Simulation summary

compound & symmetry & case & theory & remark & result \\
\hline
crystalline ZnTe (F-43m) containing 6.25 As_Te impurities per hundred Te sites (1.1×10²¹ cm⁻³) & - & non-SOC calculation, ordered array of charge-neutral dopants, undoped r2SCAN+rVV10 cell parameters & TASK on r²SCAN geometries & the same calculation in HSE06 missed its lab check & blue shift of the absorption edge 0.338 eV; hole optical mass 0.541 m₀; unscreened plasma energy ħω_p 1.68 eV \\
a-InGaZnO (In:Ga:Zn = 2:1:3) & - & In atom (neighbours O at 2.10, 2.10, 2.11, 2.14 and 2.28 Å; nearest metal In at 3.11 Å; 2.84 Å from the defect) at an O vacancy (charge +2; the missing O was bonded to 2 In and 1 Zn; nearest metals Zn at 2.3 Å, In at 2.3 Å, In at 2.8 Å, In at 3.1 Å and In at 3.2 Å) & r²SCAN ΔSCF & not checked against measurements; a learned potential made the glass; without the cell's charged background, about 0.2 eV higher per unit of positive charge & core-electron binding energy shift ΔCEBE of In 3d from the In mean in the defect-free film 0.32 eV \\
amorphous Ga-Zn oxide (Ga:Zn = 1:1) & - & O atom (bonded to 2 Ga and 1 Zn at 1.84 to 2.07 Å), defect-free, quenched sample 7 & HSE06 on r²SCAN geometries & such values missed their lab check; a learned potential made the glass & ¹⁷O quadrupole coupling C_Q (eQV_zz/h) 5.20 MHz \\
intermediate in the aqueous cleavage of the B-O bond of B(OH)2-OSi(OH)3 (a cluster model of borosilicate glass) by OH⁻ & - & 1 further explicit water, etchant at 1 mol/L, associative path; at this point: adduct & B3LYP-D4/C-PCM & - & B–O distance to the leaving group 1.489 Å \\
α-Al2O3 & R-3c & Si on Al's site next to Zr on Al's site, charge +1, spin 1/2, about C1 symmetry, nucleus: O with 3 Al at 1.84 to 1.93 Å and 1 Zr at 2.09 Å, 2.09 Å from the atom with the most spin & r²SCAN on HSE06 geometries & this charge is never the stable one; in a test radical the isotropic part was over 25% off the all-electron value & isotropic part of the ¹⁷O hyperfine tensor -6.60 MHz; axial component of the ¹⁷O hyperfine tensor, (A∥ − A$_{iso}$)/2 -4.74 MHz \\
amorphous Ga-Zn-O with Ga:Zn = 1:2 & - & Zn atom (bonded to 4 O; to 5 O without the defect; 2.70 Å from the defect) at interstitial H (charge -1; as H on metal; nearest metals Zn at 1.7 Å, Zn at 1.8 Å, Zn at 2.7 Å, Zn at 3.0 Å and Zn at 3.3 Å) & DFT-r2SCAN & such values missed their lab check; a learned potential made the glass; usually not the lowest form at this charge; includes a lasting rearrangement of the glass & ⁶⁷Zn C_Q 30.5 MHz; asymmetry parameter η of the electric field gradient tensor 0.89 \\
hafnon (HfSiO$_{4}$) & - & manganese replacing hafnium, charge -2, spin 5/2, about D2d symmetry, nucleus: Si with 4 O at 1.60 to 1.64 Å, 3.0 Å from the atom with the most spin, mean of 2 alike & DFT-HSE06 & - & spin-up minus spin-down electron count in the atom's Voronoi cell 0.000 electrons \\
monoclinic ZrO2 & P21/c & Cr on Zr's site, charge -2, spin 2, about C1 symmetry, nucleus: Cr with 4 O at 1.98 to 2.12 Å, part of the defect and with the most spin & r²SCAN on HSE06 geometries & transition-metal guests' couplings missed their lab check; the orbital term is left out, and may be large; in a test radical the isotropic part was over 25% off the all-electron value & isotropic ⁵³Cr hyperfine coupling constant 8.88 MHz; b(⁵³Cr) (hyperfine convention A∥ = a$_{iso}$ + 2b) -4.80 MHz \\
amorphous SiO$_{2}$ containing one OH for every six silicon atoms (simulated as Si$_{36}$O$_{75}$H$_{6}$) & - & reaction Si-O + HBr → Si-Br + H-O of one molecule with one Si-O bond, one bond selected for low E$_{TS}$, r = 1.64 Å, CN(attacked Si) = 4 O, CN(leaving O) = 2 Si, θ(Si–O–Si) = 125° & rev-vdW-DF2 on r²SCAN+rVV10 geometries & barely checked against measurements; the glass is a bond-switching model; probably about 0.2 eV too low, to judge by coupled cluster on molecules; the highest of 2 saddles; a higher saddle may lie on the way & ΔE‡ (relative to the separated gas molecule and glass) 0.61 eV; barrier height from the molecule's lowest-energy configuration adjacent to the bond 1.05 eV \\
amorphous In-Zn-O with In:Zn = 5:1 & - & O atom (bonded to 3 In; 3.91 Å from the defect) (the lower in coupling of 2 such) at interstitial H (charge -1; as a hydroxyl; nearest metals In at 2.5 Å, In at 2.6 Å, In at 2.6 Å, In at 2.8 Å and In at 2.9 Å) & DFT-r2SCAN & such values missed their lab check; a learned potential made the glass; it may ionize in a larger cell; metals trap two of the electrons, and in HSE06 such forms are almost never as stable as charge +1 & ¹⁷O quadrupole coupling C_Q (eQV_zz/h) 4.89 MHz; asymmetry parameter η of the electric field gradient tensor 0.57 \\
monoclinic HfO$_{2}$ & - & silver replacing hafnium, charge -2, spin 1/2, about C1 symmetry, nucleus: Ag with 4 O at 2.06 to 2.23 Å, part of the defect and with the most spin & DD-PBE0 on HSE06 geometries & transition-metal guests' couplings missed their lab check; the orbital term is left out, and may be large & isotropic hyperfine coupling constant of ¹⁰⁷Ag 115 MHz; anisotropic ¹⁰⁷Ag hyperfine constant b (A$_{∥}$ = a + 2b) 35.2 MHz \\
wurtzite GaN & - & beryllium replacing gallium complexed with arsenic replacing nitrogen, charge 0, spin 1/2, about Cs symmetry, nucleus: N with 1 Be at 1.73 Å and 3 Ga at 1.94 to 1.98 Å, 3.02 Å from the atom with the most spin & DFT-HSE06 & - & nitrogen-14 hyperfine interaction tensor eigenvalue closest to zero 7.01 MHz; intermediate-magnitude principal value of the ¹⁴N hyperfine tensor 7.18 MHz; ¹⁴N hyperfine A-tensor eigenvalue with the largest absolute value 18.2 MHz; core spin-polarisation contribution to the ¹⁴N Fermi contact term -3.57 MHz \\
HfO$_{2}$ in the orthorhombic Pbcn structure with 6.25% Ca and 12.5% Ta substitution on the cation sublattice & - & no applied stress, one SQS realization with cell contents Hf$_{26}$Ta$_{4}$Ca$_{2}$O$_{64}$ & r²SCAN+rVV10 & - & effective CN of Ta 5.7; average bond distance of Ta to its bonded neighbors 1.986 Å; effective CN of Hf 5.7; average bond distance of Hf to its bonded neighbors 2.078 Å; effective CN of Ca 5.9; average bond distance of Ca to its bonded neighbors 2.280 Å \\
vitreous TiSi$_{2}$O$_{6}$ & - & one N2 molecule, lowest-energy interstitial site of one cell, centre 3.13 Å from the nearest pristine host atom, shortest contact with the host N···O 3.10 Å & rev-vdW-DF2 on r²SCAN+rVV10 geometries & not checked against measurements; a learned potential made the glass & incorporation energy relative to the isolated gas species (negative if bound) -0.28 eV \\
solid Cr(C20H30Si) (C20H30Si has SMILES Cc1c(C)c(C)[c-]([Si](C)(C)[c-]2c(C)c(C)c(C)c2C)c1C) & - & crystalline molecular solid, P-1 symmetry, primitive-cell Z = 4 & rev-vdW-DF2 & - & mean bond length ⟨d(Cr–C)⟩ 2.159 Å; shortest non-bonded C...H distance between molecules 2.63 Å; intermolecular d$_{min}$(H···H) 2.17 Å; shortest non-bonded Si...H distance between molecules 3.22 Å \\
short-circuited Ru(0001)/wurtzite Al$_{0.67}$Sc$_{0.33}$N(0001)/Ru(0001) capacitor & - & 8 cation planes thick, ordered alloy with zigzag chains of the rarer cation, hcp Ru strained to fit the film, abrupt single-domain model, with 1 N added for each outermost cation at its top interface, polarized toward the top interface & r²SCAN+rVV10 & not checked against measurements & polarization along the film normal for the mid-film geometry at zero electric field, with respect to the layered hexagonal structure 109.5 μC cm⁻²; D at the film center 110.8 μC cm⁻²; perpendicular strain ε$_{⊥}$ at the centre of the film, measured from bulk with the same in-plane lattice 0.5 %; average out-of-plane polar cation–anion displacement in the bulk 0.50 Å \\
N$_{2}$H$_{4}$* → 2 NH$_{2}$* on Cl-precovered Rh(211) (5.6 Cl/nm²) & - & lateral cell area: 1.07 nm² & optB88-vdW//rev-vdW-DF2 & the same calculation in rev-vdW-DF2 missed its lab check on clean surfaces' barriers; any barrier to entering the layer is left out & apparent activation energy relative to the gas-phase reactant -1.14 eV \\
hydroxylated β-Ga2O3(010), with 5.8 terminal OH and 5.8 bridging OH per nm² & - & reaction O-H* + Sn(OMe)4 → O-Sn(OMe)3* + MeOH (first ligand exchange), 1.37 nm² cell & transition-state theory on ωB97M-V//r²SCAN+rVV10 & r2SCAN+rVV10 missed its lab check on barriers; a higher saddle may lie on the way; other bonds change too; the products lie above the transition state & log10[k(100 °C)/s⁻¹], starting from the adsorbed state -7.3; log10[k(200 °C)/s⁻¹], starting from the adsorbed state -3.0; log10[k(300 °C)/s⁻¹], starting from the adsorbed state -0.1; log10[k(400 °C)/s⁻¹], starting from the adsorbed state 1.9 \\
Ir & Fm-3m & random distribution of Cl on the Ir sublattice, defect-to-lattice-site ratio 2.9:100 & DFT-PBEsol & - & DOS at E$_{F}$ 0.90 states/(eV atom) \\
amorphous InGaZnO$_{4}$ surface with OH at an areal density of 6.9 nm⁻² & - & surface O atom (bonded to Ga and In, and to In of the adsorbate; 2.0 Å below the adsorbate-free surface's top heavy atom; one of 2 alike) beside the adsorbed product of the step O-InCl2* + H2O → O-InCl(OH)* + HCl (earlier: InCl3 monomer binds at O-H and loses Cl as HCl), at a coverage of 0.86/nm² & r²SCAN on r²SCAN+rVV10 geometries & one small patch, and a learned potential made the glass; the surface is metastable, as it has a lower form; the product may have lower forms & Bader charge on O in the ground state -1.26 e; final-state partial charge on O from Bader analysis, including the charge of the core hole -0.78 e; max–min spread in initial-state O 1s chemical shifts among like atoms 0.12 eV \\
amorphous SiO$_{2}$ (1.4 free OH per nm²) & - & reaction Si* + SnCl4(g) → [1 Sn in Si's place]* + SiCl4(g) at a top Si atom (originally bonded to 4 O), A = 1.45 nm² per surface cell & ωB97M-V//r²SCAN+rVV10 & not checked against measurements; another Si also takes a fifth neighbour, which the equation doesn't show; one patch of a glass that a learned potential made; the site is in a strained three-membered ring; the surface is metastable, as it has a lower form & reaction energy for the conversion step 2.39 eV \\
Ba_Pb at the 90° head-to-tail (101) DW in tetragonal PbTiO$_{3}$ & - & charge: 0, defect position (nonpolar parent cell): (0, 0, 0), domain-wall area per defect: 89 Å² & r²SCAN+rVV10 & - & shortest Ba bond length at the most stable site at the domain wall 2.72 Å; Ba Bader charge at the energetically favored wall site 1.57 e; shortest bond distance around Ba in the more stable domain 2.73 Å; Bader atomic charge of Ba in the domain where it is most stable 1.58 e \\
Cu$_{3}$Sn & Pmmn & cleavage along the (011) plane, D0a, b < c < a axis convention, cleavage at a 0.61 Å interlayer spacing, Cu outermost on each half & DFT-r2SCAN & - & unrelaxed separation energy at an opening displacement of 1.05 Å 1.415 J/m²; unrelaxed separation energy at an opening displacement of 1.4 Å 1.833 J/m²; unrelaxed separation energy at an opening displacement of 1.9 Å 2.234 J/m²; unrelaxed separation energy at an opening displacement of 2.6 Å 2.527 J/m²; unrelaxed separation energy at an opening displacement of 3.6 Å 2.728 J/m²; unrelaxed cleavage energy at full separation 2.761 J/m² \\
bare β-Si3N4(0001) & - & Ta atom (bonded to 5 Cl, and to N of the surface) of intact adsorbed TaCl5, coverage 0.67 per nm² & PBEsol ΔSCF on r²SCAN+rVV10 geometries & its lab check passed, but had no case like this; the surface is metastable, as it has a lower form; partly dissociated, with a bond stretched by over 18%; its calibration, in a metal, may not carry over; less sure, as electrons probably drifted into a level that the hole pulls down; less sure for a transition metal in a compound & binding energy E$_{b}$ of the tantalum 4f7/2 level with respect to the vacuum level of the surface without adsorbates (calibrated to one measured line) 31.60 eV \\
rutile TiO2 with 2 Sc for Ti and 1 W for Ti in 16 formula units & - & lowest arrangement found, stress-free, space group Cm & r²SCAN+rVV10 & not checked against measurements; the rutile cell can't hold a distortion that may lower it & maximum O displacement from the ideal position 0.16 Å \\
CaF2 & Fm-3m & vacancy of Ca, net spin 1 μB at charge +1 and 0 μB at charge 0 & DFT-r2SCAN & a lower electronic state was found; from an extrapolated curve; such values missed their lab check & E$_{rel}$ (q = +1, from the q = 0 geometry) 1.34 eV \\
Ta/1H-MoSe$_{2}$ free-standing monolayer with a four-Se vacancy cluster made of two adjacent empty columns (one Ta atom) & - & - & RPBE on r²SCAN+rVV10 geometries & the same calculation in r2SCAN+rVV10 missed its lab check; at its deepest site the atom has taken the place of one Mo, which it pushed off & adsorption energy at the most stable site, relative to the isolated atom (positive = bound) 6.64 eV; energy change from an adatom on the pristine sheet to the most stable site -4.93 eV \\
aqueous [Mn(H2PO4)(H2O)5]²⁺ & - & octahedral, quintet, ligand bound by 1 phosphoryl O, protonated at phosphoryl O ×2; ligand, in any protonation state: phosphate & B3LYP-D4/C-PCM with 12 explicit outer waters & - & mean manganese–phosphoryl oxygen bond length 1.849 Å; mean Mn–O(H2O) bond length 2.083 Å; number of hydrogen bonds accepted from the solute by outer-shell water molecules 10; number of H-bonds accepted by the solute from the outer waters 1 \\
aqueous-phase scission of the silicon–oxygen bond in SiF$_{3}$-OSi(OH)$_{3}$ (a molecular model for SiO$_{2}$) by H$_{3}$PO$_{4}$ & - & 2 additional explicit H₂O, etchant at 1 mol L⁻¹, associative reaction path & PBE0-D3(BJ)/SMD//B3LYP-D4 & this method missed its lab check; the change with temperature is unreliable; a lower path may exist & log10(k$_{Eyring}$/s⁻¹) per bond at 80 °C with 1 mol/L etchant 3.7; log10(k$_{Eyring}$/s⁻¹) per bond at 160 °C with 1 mol/L etchant 3.3 \\
Al$_{2}$O$_{3}$ on InGaZnO$_{4}$ (both amorphous) & - & In atom (bonded to 4 O at 2.12 to 2.16 Å and 1 S at 2.55 Å; bonded to the added S; 0.7 Å into the amorphous Al2O3 from the interface) at an O vacancy with added S (charge 0; 1.6 Å into the amorphous InGaZnO4 from the interface) in a stack & r²SCAN ΔSCF on HSE06 geometries & atoms' shifts narrowly missed their lab check; one small model of the interface; the band offset between the layers probably has the wrong sign & In 3d chemical shift from the average binding energy in the bulk-like region of the amorphous InGaZnO$_{4}$ in the absence of the defect 0.14 eV \\
initially clean cubic TaN(100) after adsorption of 5.2 H atoms per nm² & - & reaction 1/2 H2(g) → H(surface), A = 0.77 nm² per surface cell & r²SCAN+rVV10 & not checked against measurements; r2SCAN+rVV10's magnetism here may be an artefact; the slab may be too thin; the starting surface has a lower form & average ΔE of reaction over the coverage range from zero to the present coverage -0.41 eV; average reaction energy from 2.6 per nm² to this coverage -0.36 eV \\
4H-SiC & P63mc & Cl on C's site next to P on Si's site, 4H polytype, charge +2, Cs symmetry, local vibrational mode: the 3rd highest of 3, mostly of atoms other than the defect's P, in a phonon gap & RPBE at r²SCAN's lattice & its lab check passed, but had no case like this & harmonic frequency ω 663 1/cm \\